DFT-r2SCAN predicts that Cu (Fm-3m) (in shear on (111) along [-1-12], other stresses relaxed) (remark: past the first instability in r2SCAN) has a shortest Cu–Cu bond length at peak stress among bonds present in the unstrained crystal of 2.37 Å and a longest Cu–Cu bond length at peak stress (bonds as defined in the unstrained crystal) of 2.84 Å.